Computed values

Within PBE, the (110) surface of NbO (Pm-3m) (10.9 Å film) (remark: doubtful: it includes the strain energy of another functional's geometry) is found to have a surface energy γ of 2.05 J/m².

Within PBEsol, the Al1 As2 Ga2 Sb1(11-20) surface (P3m1) (4.2 Å film) (remark: doubtful: it includes the strain energy of another functional's geometry) is found to have a surface energy γ of 0.52 J/m².

Within r2SCAN, the Pd1 Sn4(001) surface (Ccce) (6.4 Å film) (remark: doubtful: it includes the strain energy of another functional's geometry) is found to have a surface energy γ of 0.64 J/m².

the Mo3 N4 Ta3(110) surface (P4mm) (4.3 Å film) was studied in r2SCAN+rVV10 (remark: doubtful: it includes the strain energy of another functional's geometry), where its surface energy γ equals 2.52 J/m².

the chalcopyrite cadmium tin arsenide(110) surface (I-42d) (8.6 Å film) was studied in PBE+D3 (remark: doubtful: it includes the strain energy of another functional's geometry), where its surface energy γ equals 0.64 J/m².

Within PBEsol, the titanium monosilicide(010) surface (Cmmm) (8.2 Å film) is found to have a surface energy γ of 1.39 J/m².

the Ga2 In3 P5(100) surface (I-4m2) (6.1 Å film) was studied in r2SCAN (remark: doubtful: it includes the strain energy of another functional's geometry), where its surface energy γ equals 0.82 J/m².

the diniobium carbide(100) surface (Pnma) (10.9 Å film) was studied in PBEsol, where its surface energy γ equals 3.42 J/m².